Calculated properties

crystal	system	functional	remark	result
bare (0001) face of ruthenium	reaction [C8H17S]* + Hf(NMe2)4 → NMe2* + [C8H17S]Hf(NMe2)3 (Hf(NMe2)4 = tetrakis(dimethylamido)hafnium) at a full inhibitor layer of 1-octanethiol (bound by OctSH → C8H17S* + ½ H2; 5.7 per nm²), less one molecule per cell,, 1.57 nm² periodic slab, gas held at 10 Pa	transition-state theory on r2SCAN+rVV10	not checked against measurements; from a constrained structure, not a true saddle; the final products' energy is unknown; the reference layer relaxed to a lower form; with estimated vibrations	log10 of the site-normalised net rate (s⁻¹) at 150 °C, parallel reactions not considered -51.9; log10 of the site-normalised net rate (s⁻¹) at 250 °C, parallel reactions not considered -43.3; log10 of the site-normalised net rate (s⁻¹) at 350 °C, parallel reactions not considered -37.4
amorphous SiO₂ surface bearing 4.1 OH groups per nm²	reaction O-H* + Co(iPr-amd)2 → O-Co(iPr-amd)* + HiPr-amd (Co(iPr-amd)2 = bis(N,N'-diisopropylacetamidinato)cobalt) at a full inhibitor layer of (dimethylamino)trimethylsilane (bound by SiMe3(NMe2) + H* → SiC3H9* + C2H7N; 2.8 per nm²), less one molecule per cell,, 1.45 nm² periodic slab, gas held at 10 Pa	transition-state theory on ωB97M-V//r2SCAN+rVV10	not checked against measurements; one patch of a glass that a learned potential made; the slab has a lower form; with estimated vibrations	log10 of the site-normalised net rate (s⁻¹) at 150 °C, parallel reactions not considered 1.6; log10 of the site-normalised net rate (s⁻¹) at 250 °C, parallel reactions not considered 0.5; log10 of the site-normalised net rate (s⁻¹) at 350 °C, parallel reactions not considered -0.4
pristine TiN(100)	reaction [C2H5S]* + Ru(EtCp)2 → EtCp* + [C2H5S]Ru(EtCp) (Ru(EtCp)2 = bis(ethylcyclopentadienyl)ruthenium) at a full inhibitor layer of diethyl disulfide (bound by Et2S2 → 2 C2H5S*; 2.8 per nm²), 1.78 nm² periodic slab, gas held at 10 Pa	transition-state theory on rev-vdW-DF2//r2SCAN+rVV10	not checked against measurements; from a constrained structure, not a true saddle; its electronic state is in doubt; the final products' energy is unknown; with estimated vibrations	log10 of the site-normalised net rate (s⁻¹) at 150 °C, parallel reactions not considered -57.5; log10 of the site-normalised net rate (s⁻¹) at 250 °C, parallel reactions not considered -46.7; log10 of the site-normalised net rate (s⁻¹) at 350 °C, parallel reactions not considered -39.3
amorphous Al₂O₃ surface bearing 7.2 OH groups per nm²	reaction O-H* + MoCl5 → O-MoCl4* + HCl at a full inhibitor layer of pinacolborane (bound by HBpin + H* → BC6H12O2* + H2; 2.7 per nm²), less one molecule per cell,, 1.11 nm² periodic slab, gas held at 10 Pa	transition-state theory on rev-vdW-DF2//r2SCAN+rVV10	not checked against measurements; one patch of a glass that a learned potential made; the slab has a lower form; with estimated vibrations	log10 of the site-normalised net rate (s⁻¹) at 250 °C, parallel reactions not considered -2.4; log10 of the site-normalised net rate (s⁻¹) at 400 °C, parallel reactions not considered -2.4; log10 of the site-normalised net rate (s⁻¹) at 550 °C, parallel reactions not considered -2.3
(-111) facet of monoclinic HfO₂ bearing 2.3 terminal and 2.3 bridging hydroxyl (OH) groups per square nanometer	reaction BuSH → SBu* + H* (by S-H scission; BuSH = butanethiol), 1.31 nm² periodic slab, gas held at 10 Pa	transition-state theory on ωB97M-V//r2SCAN+rVV10	r2SCAN+rVV10 missed its lab check on sticking probabilities; the product can fall back, so it assumes a further step that takes 1 s; with estimated vibrations	log10 of the site-normalised net rate (s⁻¹) at 150 °C, parallel reactions not considered -1.1; log10 of the site-normalised net rate (s⁻¹) at 250 °C, parallel reactions not considered -3.2; log10 of the site-normalised net rate (s⁻¹) at 350 °C, parallel reactions not considered -5.0; log10 of the site-normalised net rate (s⁻¹) at 450 °C, parallel reactions not considered -6.3
bare W(110)	reaction Mo(CO)6 → Mo(CO)5* + CO* at a full inhibitor layer of aniline (bound by aniline → C6H6N* + ½ H2; 2.7 per nm²), less one molecule per cell,, 1.48 nm² cell, gas at 10 Pa	transition-state theory on r2SCAN+rVV10	not checked against measurements; an upper limit; other bonds change too; with estimated vibrations	log10 of the site-normalised net rate (s⁻¹) at 150 °C, parallel reactions not considered 4.2; log10 of the site-normalised net rate (s⁻¹) at 250 °C, parallel reactions not considered 4.2; log10 of the site-normalised net rate (s⁻¹) at 350 °C, parallel reactions not considered 4.1
bare (111) face of platinum	reaction Hf(NMe2)4 → Hf(NMe2)3* + NMe2* (Hf(NMe2)4 = tetrakis(dimethylamido)hafnium) at a full inhibitor layer of butanal (bound by butanal → C4H7O* + ½ H2; 5.4 per nm²), 1.67 nm² periodic slab, gas held at 10 Pa	transition-state theory on rev-vdW-DF2//r2SCAN+rVV10	not checked against measurements; from a constrained structure, not a true saddle; the final products' energy is unknown; the reference layer relaxed to a lower form; with estimated vibrations	log10 of the site-normalised net rate (s⁻¹) at 150 °C, parallel reactions not considered -51.3; log10 of the site-normalised net rate (s⁻¹) at 250 °C, parallel reactions not considered -42.9; log10 of the site-normalised net rate (s⁻¹) at 350 °C, parallel reactions not considered -37.2
disordered RuO₂/Ru(0001) with 3.8 OH nm⁻², a stand-in for ruthenium's native oxide	reaction C4H12NSi* + H2 → C4H13NSi + H* at a full inhibitor layer of bis(dimethylamino)dimethylsilane (bound by SiMe2(NMe2)2 + H* → SiC4H12N* + C2H7N; 1.9 per nm²), 1.57 nm² periodic slab, gas held at 10 Pa	transition-state theory on rev-vdW-DF2//r2SCAN+rVV10	r2SCAN+rVV10 missed its lab check on layers' densities and losses; its electronic state is in doubt; one patch of a glass that a learned potential made; the loss may only thin the layer; the reference surface relaxed to a lower form; with estimated vibrations	log10 of the site-normalised net rate (s⁻¹) at 150 °C, parallel reactions not considered -19.5; log10 of the site-normalised net rate (s⁻¹) at 250 °C, parallel reactions not considered -15.1; log10 of the site-normalised net rate (s⁻¹) at 350 °C, parallel reactions not considered -12.1; log10 of the site-normalised net rate (s⁻¹) at 450 °C, parallel reactions not considered -9.9
bare (111) face of copper	reaction C6H9* + H2O → BuCCH + OH* at a full inhibitor layer of 1-hexyne (bound by BuCCH → C6H9* + ½ H2; 6.1 per nm²), 1.48 nm² periodic slab, gas held at 10 Pa	transition-state theory on r2SCAN+rVV10	this method missed its lab check on layers' densities and losses; includes a rearrangement of the surface; other bonds change too	log10 of the site-normalised net rate (s⁻¹) at 150 °C, parallel reactions not considered -10.1; log10 of the site-normalised net rate (s⁻¹) at 250 °C, parallel reactions not considered -6.9; log10 of the site-normalised net rate (s⁻¹) at 350 °C, parallel reactions not considered -4.8; log10 of the site-normalised net rate (s⁻¹) at 450 °C, parallel reactions not considered -3.7
amorphous InGaZnO₄ surface bearing 6.9 OH groups per nm²	reaction O-H* + MoOCl4 → O-MoOCl3* + HCl, 1.16 nm² periodic slab, gas held at 10 Pa	transition-state theory on HSE06-D3(BJ)//r2SCAN+rVV10	r2SCAN+rVV10 missed its lab check on sticking probabilities; a higher saddle may lie on the way; an unconfirmed saddle; from a constrained structure, not a true saddle; includes a rearrangement of the surface; one patch of a glass that a learned potential made; other bonds change too; the adsorbed molecule has a nearly broken bond; the slab has a lower form; with estimated vibrations	log10 of the site-normalised net rate (s⁻¹) at 150 °C, parallel reactions not considered -6.9; log10 of the site-normalised net rate (s⁻¹) at 250 °C, parallel reactions not considered -3.0; log10 of the site-normalised net rate (s⁻¹) at 350 °C, parallel reactions not considered -0.3; log10 of the site-normalised net rate (s⁻¹) at 450 °C, parallel reactions not considered 1.6
bare Mo(110)	reaction MoF6 → MoF4* + F* + F* at a full inhibitor layer of aniline (bound by aniline → C6H6N* + ½ H2; 2.6 per nm²), less one molecule per cell,, 1.54 nm² cell, gas at 10 Pa	transition-state theory on rev-vdW-DF2//r2SCAN+rVV10	not checked against measurements; from a constrained structure, not a true saddle; with estimated vibrations	log10 of the site-normalised net rate (s⁻¹) at 250 °C, parallel reactions not considered 4.2; log10 of the site-normalised net rate (s⁻¹) at 400 °C, parallel reactions not considered 4.1; log10 of the site-normalised net rate (s⁻¹) at 550 °C, parallel reactions not considered 4.1
a-Si₃N₄ surface bearing 4.3 NH₂ groups and 4.3 NH groups per nm²	reaction N-H* + SiHCl3 → N-SiHCl2* + HCl, 1.16 nm² periodic slab, gas held at 10 Pa	transition-state theory on r2SCAN+rVV10	this method missed its lab check on sticking probabilities; a lower path may exist; an adduct forms first, over the path's highest saddle; includes a surface proton's move; its edge-sharing tetrahedra may be unusually reactive; one patch of a glass that a learned potential made; the adsorbed by-product has given its proton to another atom; the slab has a lower form	log10 of the site-normalised net rate (s⁻¹) at 150 °C, parallel reactions not considered 0.7; log10 of the site-normalised net rate (s⁻¹) at 250 °C, parallel reactions not considered 0.5; log10 of the site-normalised net rate (s⁻¹) at 350 °C, parallel reactions not considered 0.3; log10 of the site-normalised net rate (s⁻¹) at 450 °C, parallel reactions not considered 0.2
(0001) surface of wurtzite CoO bearing 5.7 bridging OH groups per square nanometre, representing cobalt native oxide	reaction MoCl5 → MoCl4* + Cl* at a full inhibitor layer of 3-hexyne (bound by hexyne + H* → C6H11*; 2.8 per nm²), 1.40 nm² periodic slab, gas held at 10 Pa	transition-state theory on r2SCAN+rVV10	not checked against measurements; from a constrained structure, not a true saddle; its electronic state is in doubt; the adsorbed precursor is ionized, so this holds only at about one per cell; the product can fall back, so it assumes a further step that takes 1 s; with estimated vibrations	log10 of the site-normalised net rate (s⁻¹) at 250 °C, parallel reactions not considered -4.7; log10 of the site-normalised net rate (s⁻¹) at 400 °C, parallel reactions not considered -6.5; log10 of the site-normalised net rate (s⁻¹) at 550 °C, parallel reactions not considered -7.7
bare (111) face of rhodium	reaction Ru(EtCp)2 → C14H17Ru* + H* (by C-H scission; Ru(EtCp)2 = bis(ethylcyclopentadienyl)ruthenium), 0.99 nm² periodic slab, gas held at 10 Pa	transition-state theory on r2SCAN+rVV10	this method missed its lab check on sticking probabilities; a higher saddle may lie on the way; assumes that the H is carried off; crowded by its periodic images; r2SCAN+rVV10's magnetism here may be an artefact; the adsorbed molecule has a nearly broken bond; with estimated vibrations	log10 of the site-normalised net rate (s⁻¹) at 150 °C, parallel reactions not considered 3.9; log10 of the site-normalised net rate (s⁻¹) at 250 °C, parallel reactions not considered 4.1; log10 of the site-normalised net rate (s⁻¹) at 350 °C, parallel reactions not considered 4.1; log10 of the site-normalised net rate (s⁻¹) at 450 °C, parallel reactions not considered 4.1
unpassivated, adsorbate-free p(2x2) Si₀.₅Ge₀.₅(100) with buckled surface dimers	reaction Si3H8 → SiH2(SiH3)* + SiH3*, 1.22 nm² periodic slab, gas held at 10 Pa	transition-state theory on r2SCAN+rVV10	this method missed its lab check on sticking probabilities; a higher saddle may lie on the way; a lower path may exist; an unconfirmed saddle; one random arrangement of the alloy; with estimated vibrations	log10 of the site-normalised net rate (s⁻¹) at 150 °C, parallel reactions not considered 4.4; log10 of the site-normalised net rate (s⁻¹) at 250 °C, parallel reactions not considered 3.9; log10 of the site-normalised net rate (s⁻¹) at 350 °C, parallel reactions not considered 3.2; log10 of the site-normalised net rate (s⁻¹) at 450 °C, parallel reactions not considered 2.4